Computed values

At the r²SCAN level, TiRuGe (space group Ima2) shows an electrons per atom (filled shells, Ti 3d) of 2.8, a band centre from the Fermi level (filled shells, Ti 3d) of -2.23 eV, an electrons per atom (filled shells, Ru 4d) of 7.4, a band centre from the Fermi level (filled shells, Ru 4d) of -2.76 eV, an electrons per atom (filled shells, Ge 4s) of 1.3 and a band centre from the Fermi level (filled shells, Ge 4s) of -9.77 eV. According to r²SCAN, trigonal Ca2InGa6 (space group P-3m1) has an electrons per atom (filled shells, In 5s) of 1.0, a band centre from the Fermi level (filled shells, In 5s) of -6.15 eV, an electrons per atom (filled shells, In 5p) of 2.3, a band centre from the Fermi level (filled shells, In 5p) of -3.49 eV, an electrons per atom (filled shells, Ga 4s) of 1.2 and a band centre from the Fermi level (filled shells, Ga 4s) of -6.15 eV. According to r2SCAN+rVV10, triclinic C8H18Cl2N2O2Zn (space group P-1) has an electrons per atom (filled shells, N 2p) of 3.9, a band centre from the valence band top (filled shells, N 2p) of -5.14 eV, an electrons per atom (filled shells, H 1s) of 0.7, a band centre from the valence band top (filled shells, H 1s) of -5.19 eV, an electrons per atom (filled shells, Zn 3d) of 10 and a band centre from the valence band top (filled shells, Zn 3d) of -4.99 eV. According to r2SCAN+rVV10, monoclinic Na(NH3)2Br (space group C2/c) has an electrons per atom (filled shells, N 2p) of 4.4, a band centre from the valence band top (filled shells, N 2p) of -4.00 eV, an electrons per atom (filled shells, H 1s) of 0.5, a band centre from the valence band top (filled shells, H 1s) of -5.77 eV, an electrons per atom (filled shells, Br 4p) of 5.7 and a band centre from the valence band top (filled shells, Br 4p) of -0.45 eV.